Crystal; Symmetry; Case; Method; Remark; Result
beta-Ga2O3; C2/m, monoclinic; vanadium replacing Ga, defect charge +1, S = 1/2, Ga position (6 × O, d_avg = 2.00 Å), ~Cs point symmetry; DFT-HSE06; -; "N↑ − N↓ summed over all Ga atoms 0.02 electrons; N↑ − N↓ summed over all O atoms -0.01 electrons; N↑ − N↓ summed over all V atoms 0.99 electrons"
bare WC(0001), ending in W; -; ordered monolayer of the amine C10H6F17N (R-NH2 → RNH2*, R = 1H,1H,2H,2H-perfluorodecyl), packing density 2.73 molecules/nm², 1 per supercell; BEEF-vdW on rev-vdW-DF2 geometries; not checked against measurements; "reaction energy per molecule relative to the uncoated surface and gas-phase molecules (negative = favorable) -1.68 eV; φ (uncoated substrate) 5.09 eV"
hexagonal BN; -; Be replacing B next to a B vacancy (Be_B–V_B), at the measured lattice, charge -1, spin 1/2, about C1 symmetry, nucleus: N with 3 B at 1.43 to 1.45 Å, 2.36 Å from the atom with the most spin; PBEsol on HSE06 geometries; -; "¹⁴N isotropic hyperfine coupling constant 12.6 MHz; dipolar hyperfine coupling T of ¹⁴N (A∥ = A_iso + 2T) 3.07 MHz; quadrupolar coupling constant C_Q for nitrogen-14 0.35 MHz; spin-up minus spin-down electron count in the atom's Voronoi cell 0.050 electrons"
bare Mo(110); -; one impact of a neutral 50 eV Ar atom, incident along the normal, on a line that passes 0.87 Å from Mo at the top and 0.84 Å from Mo 2.1 Å below the top, slab at 0 K; r²SCAN molecular dynamics; one trajectory, not a mean; "exit energy of the reflected Ar 7.88 eV; fraction of incident energy retained by the reflected Ar 15.8 %; θ_out of reflected Ar w.r.t. the surface normal 13 degrees; scattering angle of reflected Ar relative to the incident direction 167 degrees"